compound & space group & case & functional & remark & result \\
\hline
mixed Cl/F-terminated Ge(100)-(2×1), made from the one-Cl-per-dimer-atom surface by replacing 3.1 Cl per nm² with F & - & removal of one surface atom as GeF(g), surface area of 1.28 nm² per cell & RPBE//r2SCAN+rVV10 & not checked against measurements; an upper bound & lowest removal energy found among the sites, with any ligands supplied by the surface 3.20 eV \\
(0001)-oriented wurtzite Al₀.₆₇Sc₀.₃₃N between short-circuited titanium-terminated TiN(111) electrodes & - & 8 cation planes thick, ordered alloy with zigzag chains of the rarer cation, rock-salt TiN strained to fit the film, abrupt single-domain model, with Sc in place of all the outermost cations at its top interface, polarized away from the top interface & r2SCAN+rVV10 & not checked against measurements; the electrode is strained by up to 5.6%; carriers spilled into the film in r2SCAN+rVV10, so barriers and fields reflect a pinned band edge, not the interface & zero-field P_z of the mid-film structure (layered hexagonal reference) 118.6 μC cm⁻²; D at the film center 125.9 μC cm⁻² \\
zinc-blende GaAs & F-43m & Si on Ga's site next to a vacancy of As, charge +1, spin 1/2, about Cs symmetry, nucleus: Ga with 3 As at 2.49 to 2.59 Å, 3.73 Å from the atom with the most spin, mean of 2 alike & DD-PBE0 on HSE06 geometries & this charge is never the stable one; the isotropic part lacks core polarization & ⁶⁹Ga isotropic hyperfine coupling 254 MHz; b(⁶⁹Ga) (axial hf term, A∥ = a + 2b) 8.29 MHz \\
amorphous mixed oxide of indium, gallium and zinc in the atomic proportions 1:3:2 & - & O atom (neighbours Ga at 1.86 Å (which has 5 O), Ga at 1.86 Å (5 O), Ga at 2.05 Å (6 O)), defect-free, melt-quenched sample 5, broadened by 1 eV, energy scale aligned to the experimental peak of ZnO & r2SCAN with a full core hole & such values missed their lab check; a learned potential made the glass & oxygen K-edge photoabsorption onset (defined by σ reaching 0.25 Mb) 531.98 eV; center of mass of the O K-edge XAS spectrum between 528 and 548 eV 539.02 eV; X-ray absorption peak energy E_p (O K edge, 1st of 3 peaks) 533.9 eV; photon energy of O K-edge absorption peak 2 of 3 535.8 eV; O K-edge XAS peak energy E_peak (3rd of 3) 540.1 eV \\
trimethylsilylated α-cristobalite SiO₂(101) (2.4 OSiMe3/nm², 2.4 OH/nm²) & - & C atom (in a molecule with no bond to the surface; bonded to 3 H and C) of intact adsorbed EtCOOH, surface concentration Γ = 0.61 nm⁻² & r2SCAN ΔSCF on r2SCAN+rVV10 geometries & its lab check passed, but had no case like this; one of several forms of this termination; at best metastable, as a reacted form is lower & C 1s binding energy (referenced to the vacuum level of the adsorbate-free surface, calibrated to one measured line) 290.01 eV \\
CH₃CCHCCH(ads) → CH₃CCHC(ads) + CH(ads) on Ni₂Al₃(101̄1) with Al termination & - & - & harmonic transition-state theory on rev-vdW-DF2 & this method missed its lab check on barriers & log10 k_fwd (s⁻¹) at 200 °C -1.4; log10 k_fwd (s⁻¹) at 300 °C 1.2; log10 k_fwd (s⁻¹) at 400 °C 3.1; log10(k_rev/s⁻¹) at 300 °C, per site at unit coverages -7.5 \\
zinc-blende indium(III) phosphide & No. 216 & native P interstitial (Pᵢ), charge -1, C2 symmetry, local vibrational mode: the 2nd highest of 4 found about its light atoms & r²SCAN & may depend on the cell's size and k-points & fractional contribution of the defect's phosphorus atom to the kinetic energy of the mode 0.37; E_kin(atom)/E_kin(mode) for one P at 2.17 Å from the defect P 0.35; kinetic energy fraction of the mode localized on a P atom near the defect 0.07; modal KE fraction (In neighbour, 2.44 Å from defect P) 0.04; fraction of the mode's kinetic energy on a nearby In atom (larger contribution of 2 such atoms) 0.03; modal KE fraction (In neighbour, 2.49 Å from defect P) 0.03 \\
zirconium mononitride (ZrN) & No. 225 & Sb diffusion by exchange with a vacancy, substitutional on the N site, paired with V_N & r²SCAN & - & Bader charge on Sb in the most stable configuration -1.35 e; m_Sb, lowest-energy state 0 μB; defect-induced volume change upon relaxation, lowest-energy state 23.2 Å^3; nearest antimony-zirconium separation in the lowest-energy state 2.57 Å; nearest antimony-nitrogen separation in the lowest-energy state 3.24 Å \\